Calculated properties

DFT (r2SCAN) predicts that a (103)-oriented surface of IrSrGe3 [I4mm] has a surface formation energy of 1.08 J/m2.
r²SCAN+D4 predicts that TaTeS [P-3m1] has a volume per atom of 23.8 Å^3/atom.
DFT (r2SCAN) predicts that NiTbGe3 [Cmmm] (remark: 4f moments left out) has a total magnetic moment per atom of 0.00 μB per atom.
DFT (r2SCAN) predicts that Nb2Mo2AlC3 [P3m1] (no spin) has a heat of formation of -0.40 eV/atom.